Crystal  Symmetry  System  Functional  Remark  Result
Co substituting for Al at the Σ5 (210)[001] symmetric tilt grain boundary in CsCl-type RuAl  -  2.51 solute atoms per nm²  LDA  the functionals differ on the solute's moment  magnetic moment of the Co impurity 1.11 μ_B
regular Si-O bond near the interface of HfSiO4 on Si(001)  -  0.1 Å into the Si from interface 1, the upper (001) face of Si against HfSiO4, total charge 0, reaction: among the atoms of Si-O + H2O, a step that breaks O-H and forms Si-O and O-H  r2SCAN + harmonic transition-state theory  one path at one site in one model; a more direct path may be much lower; only H's modes are counted; no tunnelling; not checked against measurements  factor by which the forward reaction is faster with hydrogen than with deuterium at 125 °C 1.4; factor by which the forward reaction is faster with hydrogen than with deuterium at 400 °C 1.4; kr,H/kr,D at 125 °C 1.3; kr,H/kr,D at 400 °C 1.3
reaction CH3* → CH2* + H* on Si-terminated NiSi2(111) precovered with 3.5 CH3 per nm²  -  supercell area of 1.15 nm²  harmonic transition-state theory on optB88-vdW//rev-vdW-DF2  the same calculation in rev-vdW-DF2 missed its lab check on clean surfaces' barriers  200 °C forward rate constant, log10(k/s⁻¹) -4.8; 300 °C forward rate constant, log10(k/s⁻¹) -1.8; 400 °C forward rate constant, log10(k/s⁻¹) 0.3; log10 of the reverse rate constant in s⁻¹ at 300 °C, per site at unit coverages 5.6
amorphous In-Ga oxide (In:Ga = 2:1)  -  O atom (bonded to 3 In and 1 Ga; to 2 In and 1 Ga without the defect; 3.87 Å from the defect) at interstitial H (charge +1; as a hydroxyl; nearest metals In at 2.5 Å, In at 2.6 Å, Ga at 2.6 Å, In at 3.0 Å and In at 3.3 Å)  r²SCAN  not checked against measurements; a learned potential made the glass; without the cell's charged background, about 0.2 eV higher per unit of positive charge; with the core hole its sign may differ  O 1s XPS binding energy shift (initial-state approximation) referenced to the mean of all O sites in the defect-free film 0.14 eV; initial-state O 1s core-level binding energy shift relative to the same atom in the defect-free structure 0.39 eV
WSi2 (tungsten silicide)  I4/mmm, #139  free-standing 4.09 nm thick (110) film, conduction along [1-10] at 300 K, 18 atomic planes thick  r²SCAN  not checked against measurements  ballistic conductance per unit width for a Fermi level shift of -0.2 eV 10.6 G₀/nm; ballistic conductance per unit width for a Fermi level shift of -0.1 eV 8.94 G₀/nm; ballistic conductance per unit width for a Fermi level shift of +0.1 eV 12.5 G₀/nm; ballistic conductance per unit width for a Fermi level shift of +0.2 eV 12.4 G₀/nm
rutile titanium(IV) oxide  P4_2/mnm, #136  complex formed by substitutional fluorine on the oxygen site and substitutional magnesium on the titanium site, charge -1, atom: F with 1 Mg at 2.01 Å, 2 Ti at 2.09 to 2.11 Å and 1 O at 2.59 Å, part of the defect  PBEsol ΔSCF on r2SCAN geometries  such values missed their lab check, which had only other elements  F 1s binding energy minus that of fluorine substituting for oxygen in charge state +1 -0.01 eV
3C-carborundum  F-43m, #216  substitutional molybdenum on the silicon site, 3C, charge +1, S = 1/2, approx. D2d symmetry  PBEsol on HSE06 geometries  -  net unpaired spin on all carbon atoms combined 0.14 electrons; net unpaired spin on all molybdenum atoms combined 0.70 electrons; net unpaired spin on all silicon atoms combined 0.16 electrons
substitutional point defect Zr_B in an unsupported h-BN monolayer  -  -  HSE06  the electrons may not be bound; the conduction band edge is a weakly bound state; such values missed their lab check  Ec − ε(-1/0) 0.30 eV
bare rutile SnO2(110)  -  ordered monolayer of the phosphonic acid C11H26NO3P (R-PO(OH)2 → RPO3H* + H*, R = 11-aminoundecyl, H* on a surface anion)  r2SCAN+rVV10 on rev-vdW-DF2 geometries  this kind of calculation missed its lab check; sensitive to the slab's thickness; at one density or more, not every molecule is bonded to the surface; at one density or more, a proton has passed between the heads, so the equation gives their average form; at one density or more, protons moved, so the layer isn't quite the equation's product  most stable coverage by energy per molecule (among 2.33, 3.11 and 4.66) 2.33 molecules/nm²
near-interface interstitial H atom in the HfO2-on-GaAs(110) stack  -  6.2 Å into the GaAs from interface 2, the lower (110) face of GaAs against HfO2, bonded to 1 As + 1 Ga at charge +1, bonded to 1 Ga at charge -1  HSE06  one site in one model; its depth differs with its charge  spin-only total magnetic moment of the supercell, charge state +1 0.00 μ_B; H–As bond length, the shortest bond of the H atom, in charge state +1 1.528 Å; intrinsic atomic orbital charge, H atom, q = +1 -0.05 e
argutite (germanium(IV) oxide)  -  substitutional silver on the germanium site, charge -1, spin 1, about D2h symmetry, nucleus: Ge with 6 O at 1.82 to 1.93 Å, 2.91 Å from the atom with the most spin, mean of 2 alike  HSE06  the isotropic part lacks core polarization  ⁷³Ge principal hyperfine coupling constant of smallest magnitude 5.12 MHz; ⁷³Ge A-tensor principal component (second largest in magnitude) 5.26 MHz; ⁷³Ge principal hyperfine coupling constant (largest in magnitude) 5.37 MHz
F_S in free-standing monolayer 2H-WS2 under 2% biaxial tensile strain  -  -  rev-vdW-DF2  a lower bound, as the guest's own compounds aren't counted; not checked against measurements  formation energy of the neutral defect under W-rich conditions, with μ_F referenced to F2 gas -1.21 eV; formation energy of the neutral defect under S-rich conditions, with μ_F referenced to F2 gas 0.02 eV
amorphous In-Zn-O with In:Zn = 1:2  -  Zn atom (bonded to 3 O; to 4 O without the defect; 3.92 Å from the defect) at an O vacancy holding one H (charge -1; as H on metal; the missing O was bonded to 3 Zn; nearest metals Zn at 1.7 Å, Zn at 1.7 Å, Zn at 2.8 Å, Zn at 3.1 Å and In at 3.1 Å)  HSE06 on r2SCAN geometries  such values missed their lab check; a learned potential made the glass; it may ionize in a larger cell; metals trap two of the electrons, and in HSE06 such forms are almost never as stable as charge +1; includes a lasting rearrangement of the glass  C_Q(⁶⁷Zn) 51.4 MHz
cubic yttrium sesquioxide  -  complex formed by substitutional hafnium on the yttrium site and substitutional nitrogen on the oxygen site, charge -1, spin 1/2, on the Y site with 6 O at a mean 2.28 Å, about C1 symmetry, nucleus: O with 4 Y at 2.21 to 2.28 Å, 4.15 Å from the atom with the most spin  DD-PBE0 on HSE06 geometries  -  Fermi contact hyperfine coupling a_iso of ¹⁷O -15.4 MHz; axial component of the ¹⁷O hyperfine tensor, (A∥ − A_iso)/2 -3.40 MHz; ¹⁷O NQCC -0.86 MHz; Voronoi spin population of the atom 0.066 electrons
α-cristobalite SiO2(101) surface with 4.9 F atoms per nm²  -  C atom (bonded to 3 H and N; one of 8 alike) of intact adsorbed Sn(NMe2)4, 0.61 nm⁻² coverage  HSE06 ΔSCF on r2SCAN+rVV10 geometries  not checked against measurements  C 1s core-electron binding energy shift (ΔCEBE) relative to C attached to 3 H and one N in gaseous Sn(N(CH3)2)4 0.83 eV
Al(C2H5)3* on Al/Ni-terminated NiAl(110) bearing 1.2 pre-adsorbed 1,4-diisopropyl-1,4-diazabutadiene (iPr-dad) molecules per nm²  -  1.64 nm² cell, iPr-dad: 1,4-diisopropyl-1,4-diazabutadiene  rev-vdW-DF2  this method missed its lab check on clean surfaces  energy of adsorption (negative = exothermic) -1.20 eV
Si on C's site near the interface of nitrided SiO2 on the polar faces of 4H-SiC  -  0.7 Å into the 4H-SiC from interface 1, the Si face, (0001), of 4H-SiC against nitrided SiO2, at a site bonded to 4 Si  r²SCAN  one site in one model; a metastable level in HSE06; includes a wider rearrangement of the stack; its rebonding leaves an atom further out short of a bond; not converged with the cell's size; the same calculation in HSE06 missed its lab check  ε(+4/+3) − E_VBM, 4H-SiC 0.01 eV
GaAlSb2  P-4m2, #115  manganese interstitial, alloy with ordered site occupancies  DD-RSH-CAM  a lower state may be missing; a further charge may be stable; this method missed its lab check  maximum stable charge state 2 e; q_min (lowest stable charge state) 0.00 e
RuSi (ruthenium monosilicide)  Pm-3m, #221  hafnium diffusion via vacancies, Si-site substitutional–vacancy pair, vacancy also on the Si site  RPBE on r2SCAN geometries  the same calculation in r2SCAN missed its lab check  Q at fixed vacancy concentration 3.38 eV
gaseous CuCl  -  name: copper monochloride  binary-encounter-Bethe (BEB) theory on G0W0 levels//ωB97X-D3(BJ)  not checked against measurements  electron-impact total ionization cross section (TICS) at 12 eV 0.369 Å²; electron-impact total ionization cross section (TICS) at 15 eV 1.24 Å²; electron-impact total ionization cross section (TICS) at 20 eV 2.49 Å²; electron-impact total ionization cross section (TICS) at 30 eV 4.26 Å²; electron-impact total ionization cross section (TICS) at 50 eV 6.00 Å²; electron-impact total ionization cross section (TICS) at 70 eV 6.65 Å²
amorphous oxide with a metal composition of In:Ga:Zn = 3:1:1  -  In atom (bonded to 5 O; 2.64 Å from the defect) at interstitial H (charge +1; as a hydroxyl; nearest metals Ga at 2.4 Å, In at 2.6 Å, In at 2.7 Å, Zn at 2.8 Å and In at 3.0 Å)  r²SCAN  not checked against measurements; a learned potential made the glass; without the cell's charged background, about 0.2 eV higher per unit of positive charge; with the core hole its sign may differ  In 1s XPS binding energy shift (initial-state approximation) referenced to the mean of all In sites in the defect-free film 0.25 eV; initial-state In 1s core-level binding energy shift relative to the same atom in the defect-free structure -0.07 eV
reaction Al(CH3CH(CH2)CH3)3* → Al(CH3CH(CH2)CH3)2* + CH3CH(CH2)CH3* on Al-terminated θ-CuAl2(001) precovered with 1.6 dmap per nm²  -  1.83 nm² cell, dmap: 1-dimethylamino-2-propoxide  harmonic transition-state theory on rev-vdW-DF2  this method missed its lab check on clean surfaces' barriers; the layer rearranges into a higher form than its reference, and a lower one may exist; an adsorbed state may be short-lived; it may split as it lands; the surface itself rearranges; may be too fast, as any rise to the separated fragments isn't counted  200 °C forward rate constant, log10(k/s⁻¹) 7.1; 300 °C forward rate constant, log10(k/s⁻¹) 7.8; 400 °C forward rate constant, log10(k/s⁻¹) 8.4
O vacancy with 2 H atoms added near the interface between amorphous HfO2 and monolayer WS2  -  d_int = 1.1 Å (in a-HfO2, from interface #1)  r2SCAN+rVV10  one site in one model; the passivant doesn't stay bonded at the defect; the defect moves or rebonds away from this site; the same calculation in HSE06 missed its lab check  E(+4/+2) − Ev, 1L-WS2 1.33 eV
amorphous Ga-Zn oxide (Ga:Zn = 5:1)  -  O atom (bonded to 3 Ga; 3.70 Å from the defect) at interstitial H (charge +1; as a hydroxyl; nearest metals Ga at 2.5 Å, Ga at 2.6 Å, Ga at 2.6 Å, Ga at 2.7 Å and Ga at 3.3 Å)  HSE06 on r2SCAN geometries  such values missed their lab check; a learned potential made the glass; includes a lasting rearrangement of the glass  nuclear quadrupole coupling constant C_Q of ¹⁷O 5.24 MHz
amorphous In-Zn oxide (In:Zn = 5:1)  -  In atom (with a share of the trapped electrons; neighbours O at 2.20, 2.24, 2.25 and 2.26 Å; nearest metal In at 2.98 Å; 2.81 Å from the defect) at interstitial H (charge -1; as a hydroxyl; nearest metals Zn at 2.5 Å, Zn at 2.7 Å, In at 2.8 Å, In at 2.8 Å and In at 2.9 Å)  r²SCAN  a learned potential made the glass; it may ionize in a larger cell; metals trap two of the electrons, and in HSE06 such forms are almost never as stable as charge +1  s-electron gain inside the atomic sphere vs. the same atom with no defect 0.13
interstitial H in amorphous In2O3 (in cells of 150 atoms)  -  -  HSE06  a learned potential made the glass; not checked against measurements  standard deviation over sites of the lowest single-hop barrier for proton transfer to another O, charge +1 0.25 eV
elemental silicon-I  -  complex formed by a gold substitutional and an antimony substitutional, charge 0, spin 1, about C3v symmetry, nucleus: Si with 4 Si at 2.34 to 2.36 Å, 5.85 Å from the atom with the most spin, mean of 3 alike  r2SCAN on HSE06 geometries  the ground state is unsure  Voronoi spin population of the atom 0.020 electrons
interstitial H atom close to the interface between SiO2 and Si(001) (model no. 2)  -  EF at the VBM of Si, vs. H2 molecules, 0.1 Å into the Si from interface 1, bonded to 2 Si (charge +1) and 1 Si (charge -1)  r²SCAN  one site in one model; includes a wider rearrangement of the stack; its rebonding leaves an atom further out short of a bond; not checked against measurements  formation energy (q = 0) 1.24 eV; formation energy (q = -1) 1.68 eV
HF-mediated Ge–Si bond scission in the SiGe model cluster Ge(SiH3)(OH)2-SiH3 in water  -  4 more waters included explicitly, 1 mol dm⁻³ etchant, proceeds directly with no adduct  ωB97M-V/SMD//B3LYP-D4  this method missed its lab check  complexation free energy at 25 °C (reactant complex minus separated reactants) 18.5 kJ mol⁻¹; free energy ΔG at 25 °C of the first activated complex, in which Ge-F forms as Ge-Si breaks, taking the separated reactants as zero 146.4 kJ mol⁻¹; relative free energy of the post-cleavage intermediate carrying a new group on its center (25 °C, sum of isolated reactants set to zero) 144.8 kJ mol⁻¹; free energy of the second transition state (2 hydrogen transfers) with respect to the isolated reactants at 25 °C 147.1 kJ mol⁻¹; ΔGPC relative to isolated reactants (T = 25 °C) -21.0 kJ mol⁻¹
gas-phase formation of Ti(CH3CH2O)Cl3 and HCl from TiCl4 and CH3CH2OH by protonolysis  -  -  ωB97M-V//ωB97X-D3(BJ)  this method missed its lab check on transition metals' reaction enthalpies  298 K reaction enthalpy -25.6 kJ mol⁻¹; free enthalpy of reaction ΔrG at 100 °C and 1 bar -25.3 kJ mol⁻¹; free enthalpy of reaction ΔrG at 200 °C and 1 bar -24.3 kJ mol⁻¹; free enthalpy of reaction ΔrG at 300 °C and 1 bar -23.3 kJ mol⁻¹; free enthalpy of reaction ΔrG at 400 °C and 1 bar -22.2 kJ mol⁻¹
zircon-type ZrSiO4  -  complex formed by substitutional aluminum on the silicon site and the hydrogen interstitial, charge +1, spin 1/2, about C1 symmetry, nucleus: O with 1 Si at 1.63 Å and 2 Zr at 2.12 to 2.33 Å, 2.85 Å from the atom with the most spin  DD-PBE0 on HSE06 geometries  -  Fermi contact hyperfine coupling a_iso of ¹⁷O -3.96 MHz; axial component of the ¹⁷O hyperfine tensor, (A∥ − A_iso)/2 -4.17 MHz; Voronoi spin population of the atom 0.021 electrons
beta-trisilicon tetranitride  P6_3/m, #176  complex formed by substitutional aluminum on the silicon site and substitutional hafnium on the silicon site, q = 0, S = 1/2, approximate Cs symmetry  PBEsol on HSE06 geometries  -  net unpaired spin on all aluminum atoms combined 0.00 electrons; net unpaired spin on all hafnium atoms combined 0.00 electrons; net unpaired spin on all nitrogen atoms combined 0.99 electrons; net unpaired spin on all silicon atoms combined 0.01 electrons